At the DFT-r2SCAN level, half-Heusler HfNiSn (F-43m) shows a formation energy of -0.69 eV per atom. At the r²SCAN, against HSE06's band edges level, substitutional manganese on the silicon site (Mn(Si)) in Zn2SiO4 (Pbca) shows a defect's donor level, below the conduction-band bottom of 2.28 eV, a defect's acceptor level, above the valence-band top of 3.49 eV and a defect's deepest level, from the nearer band edge of 2.28 eV. According to r²SCAN, with HSE06's ε∞, Y5Ru2O12 (C2/m) has a highest vibration at Γ, with the longitudinal shift of 750 cm⁻¹. At the DFT-r2SCAN level, the (012) face of Cu4Te3Se (Pmn21) shows a surface energy of 0.28 J/m². At the the study of a defect (r²SCAN+rVV10, against HSE06's band edges) level, an interstitial oxygen atom (O(i)) in HgCd2Te3 (Cc) shows a defect's formation energy in mid-gap, under the growth that favours it of 1.57 eV and an interstitial's formation energy in mid-gap, from its element of -0.23 eV. According to DFT-PBEsol, Sc4V23NiGe24 (C2) has a formation energy of -0.49 eV per atom. According to DFT-r2SCAN, a dilute Ta solute in V2B3 (Cmcm) has a heat of solution of Ta of -1.14 eV, a heat of solution of Ta at saturation of 0.32 eV and a change of volume by one atom of Ta of 4.7 Å³. According to DFT-r2SCAN, the (20-21) face of Hf3Ru3GeSb2 (P-62m) has a surface energy of 1.30 J/m².